At the r²SCAN level, HoInLiNd in F$\bar{4}$3m, cubic (remark: 4f moments left out; the magnetic order is undecided) shows a magnetic moment per atom of 0.1 μB/atom.

As measured, BaCO3 (aragonite type, Pnma) has a refractive index of 1.62 (average over the principal directions). As measured, BaCO3 (witherite, Pnma) has a size of the birefringence of 0.148 (single crystal, at 589 nm). According to r2SCAN, of the electrons alone, at long wavelengths, BaCO$_{3}$ in P6$_{3}$mc, hexagonal has a refractive index n of 1.652 and a Δn of 0.159.

According to HSE06, Cs2InAlF6 in Fm-3m has a calculated smallest direct band-gap energy E$_{g}$,dir of 5.69 eV.

In the lab, Hf3N4 (cubic (c-Hf3N4), I-43d) shows a density of 13.06 g/cm³. At the r²SCAN level, Hf$_{3}$N$_{4}$ in C2/m, monoclinic shows a ρ of 10.69 g/cc, a ΔE vs. competing phases of -86 meV/atom and an energy of cohesion of 7.34 eV per atom.

At the r²SCAN level, Bi$_{2}$GaO$_{8}$Re in Amm2, orthorhombic (remark: without LO-TO splitting) shows a top zone-centre optical mode of 993 cm-1.

At the r²SCAN level, PdSe$_{2}$Zr in P3m1, trigonal shows a calculated E$_{g}$ of 0.3 eV.

At the r²SCAN level, monoclinic NaS$_{2}$Sb in C2/c, monoclinic shows a r2SCAN high-frequency relative permittivity of 6.54.

According to r2SCAN+rVV10, Cu$_{6}$KS$_{2}$ in I4/mmm, tetragonal has an E$_{f}$ of -0.4 eV per atom.